Calculations on Na₂SrBe₂F₈ (space group R3̄m, rhombohedral) with PET-MAD-S 1.6 (machine-learned potential) yield an enthalpy of formation of -3.58 eV atom⁻¹.
With r2SCAN meta-GGA, we obtain for Tl2SnI6 (space group Fm-3m) an enthalpy of formation of -0.68 eV atom⁻¹.
Calculations on HfTi₃P₂ (space group I4mm, tetragonal) with MS-PBEl yield an enthalpy of formation of -1.08 eV atom⁻¹.
Calculations on CaLa₂PbO₆ (space group R3̄, rhombohedral) with DFT (PBEsol) yield an enthalpy of formation of -2.66 eV atom⁻¹.
With DFT-LDA, we obtain for PbSn2ZnTe4 (space group P4mm) (remark: doubtful: it includes the strain energy of another functional's geometry) an enthalpy of formation of -0.19 eV atom⁻¹.
Calculations on BaMgSn2O6 (space group R3) with DFT (PBEsol) yield an enthalpy of formation of -2.16 eV atom⁻¹.
Calculations on Fe₆CoRh (space group P4̄m2, tetragonal) with r2SCAN meta-GGA (remark: doubtful: it includes the strain energy of another functional's geometry) yield an enthalpy of formation of -0.04 eV atom⁻¹.
Calculations on Cu₄InAl (space group C2/m, monoclinic) with r2SCAN meta-GGA yield an enthalpy of formation of -0.07 eV atom⁻¹.
With HSE06 hybrid DFT, we obtain for Zr₂TiCo₂Si₃ (space group Cmc2₁, orthorhombic) an enthalpy of formation of -0.74 eV atom⁻¹.
Calculations on LaPtGa2 (space group Cmmm) with DFT (PBEsol) yield an enthalpy of formation of -0.88 eV atom⁻¹.
With DFT (PBEsol), we obtain for Mo₃As (space group Pm3̄n, cubic) an enthalpy of formation of -0.07 eV atom⁻¹.
With PET-OMAD-S (machine-learned potential), we obtain for TlInZn2Bi2 (space group Cm) an enthalpy of formation of 0.10 eV atom⁻¹.
With DFT-LDA, we obtain for Ag₂HfBr₅I (space group I4mm, tetragonal) (remark: doubtful: it includes the strain energy of another functional's geometry) an enthalpy of formation of -0.94 eV atom⁻¹.
Calculations on La₄SiO₈ (space group C2/m, monoclinic) with DFT (PBEsol) yield an enthalpy of formation of -3.16 eV atom⁻¹.
With rev-vdW-DF2, we obtain for Ge₄S₅Te₃ (space group P3m1, trigonal) an enthalpy of formation of -0.15 eV atom⁻¹.
With PBEsol+D3(BJ), we obtain for P2O2Se (space group I4/mmm) (remark: doubtful: it includes the strain energy of another functional's geometry) an enthalpy of formation of -0.40 eV atom⁻¹.